Simulation summary

La2Y3SbO8I2 (I4mm) / r²SCAN / cell volume per atom 18.8 Å³ per atom
cubic Al$_{4}$Rh$_{4}$Ir$_{4}$CdMg$_{3}$ (P-43m) / PET-OMat-S (machine-learned potential) / cell volume per atom 14.5 Å³ per atom
cubic Co$_{4}$B$_{6}$O$_{13}$ (I-43m), neutral V$_{\mathrm{B}}$ defect, 46-atom supercell, elemental reference states / r²SCAN (remark: not the ground state) / E$_{form}$ 8.54 eV
H6Cu3NiO6Cl2 (R-3m), neutral Ar interstitial, 36-atom cell, from the pure elements / GGA-PBEsol (remark: doubtful: the cells may be in different spin or electronic states, so their differences needn't come from the stated change) / E$_{form}$ 2.70 eV
tetragonal Ti-Pt-Pd compound Ti$_{2}$Pt$_{9}$Pd (P4/mmm), Ag$_{\mathrm{Pt}}$ defect (site 2 of 4), site fraction 1/18 / GGA-PBEsol / energy of substitution 0.97 eV
triclinic Sn$_{4}$Ge$_{4}$Se$_{7}$S (P1) / r2SCAN+rVV10 / formation energy -0.35 eV/atom
orthorhombic lanthanum cobalt platinum germanide La$_{2}$CoPtGe$_{4}$(110) surface (Amm2), 4.6 Å thick film / r²SCAN / surface energy 1.23 J/m2
tetragonal Ge$_{4}$SiC (I-4m2), Al$_{\mathrm{Ge}}$ defect (next to 2 C and 2 Ge), site fraction 1/20 / LDA / energy of substitution -0.64 eV
monoclinic zirconium vanadium telluride Zr$_{2}$VTe$_{4}$(001) surface (C2/m), 12.1 Å thick film / r²SCAN / E$_{vac}$ − E$_{F}$ 4.88 eV
cubic yttrium scandium nitride YSc$_{7}$N$_{8}$ (Fm-3m), neutral V$_{\mathrm{Sc}}$ defect (site 1 of 2), supercell of 32 atoms / GGA-PBEsol (remark: doubtful) / cell spin magnetic moment 0.306 Bohr magnetons / maximum local spin moment 0.046 Bohr magnetons
FeSeS (P21/c) / r2SCAN+rVV10 / electron band mass 1.65 mₑ
MgZrTiO5 (C2/m), (001) surface, 10.2 Å film / LAK / ionisation energy 6.07 eV